## Ta2Mo2GeSi (space group P4mm, tetragonal)
r2SCAN-L results
volume: 16 Å³/atom

## TiMoN (space group P4/nmm, tetragonal)
optB88-vdW results
remark: without LO-TO splitting
top optical phonon: 613 cm-1

## ordered BeTe0.5Se0.5 (space group Cmmm, orthorhombic)
r2SCAN+D3(BJ) results
mean electronic relative permittivity: 6.034
long-wavelength refractive index (mean over directions): 2.456

## Li2CdSnBr6 (space group R3), +1.5% biaxial strain in the (10-10) plane
DFT-HSE06 results
lattice constant c: 19.64 Å
density: 4.241 g/cm³
mean distance to the nearest neighbour: 2.739 Å
shortest distance from Cd to its first shell of neighbours: 2.764 Å
longest distance from Cd to its first shell of neighbours: 2.869 Å
strain normal to the (10-10) plane: -1.364 %

## CaS3 (space group Aea2, orthorhombic)
DFT (LDA) results
volume: 20 Å³/atom

## Na2V2Br5Cl (space group Amm2, orthorhombic)
DFT (LDA) results
remark: not the ground state
net moment: 0.6 μB/atom

## ScPt2Ga (space group I-4m2, tetragonal)
r2SCAN+D3(BJ)-ATM+SOC results
energy of formation: -1.0 eV/atom

## YInSb2S8 (space group C2/m)
DFT (LDA) results
volume: 22 Å³/atom

## K2PtCl4 (space group P4/mmm, tetragonal)
DFT-r2SCAN results
elastic constant C33: 25.97 GPa
elastic constant C44: 8.24 GPa
Poisson's ratio (Hill average): 0.255
longitudinal speed of sound in a polycrystal: 2.865 km/s
transverse speed of sound in a polycrystal: 1.643 km/s
elastic Debye temperature: 176.8 K

## Cu2STe (space group R3m)
DFT-r2SCAN results
remark: without LO-TO splitting
top optical phonon: 329 cm-1

## Sr2CaInO (space group P4/mmm)
DFT-r2SCAN results
density: 4.335 g/cm³
mean distance to the nearest neighbour: 2.711 Å
lattice constant a: 5.316 Å
lattice constant c: 4.692 Å
mean distance from the O site to its 6 nearest neighbours: 2.554 Å

## TiRu3B (space group Pm-3m)
DFT-r2SCAN results
energy of formation: -0.3 eV/atom

## Y2LuAlO6 (space group R-3)
DFT (LDA) results
calculated band gap: 4.0 eV

## Tl2BaSn2Te4 (space group C2/m, monoclinic), -1.5% [010] uniaxial strain
r2SCAN+rVV10 results
volume: 36 Å³/atom

## In3SbSe2 (space group I4/mmm), +1.6% uniaxial strain along [110]
DFT-HSE06 results
volume: 26 Å³/atom

## Cs4Ca2Te3S (space group Cm)
DFT-r2SCAN results
shortest distance from Te to its first shell of neighbours: 3.046 Å
longest distance from Te to its first shell of neighbours: 3.079 Å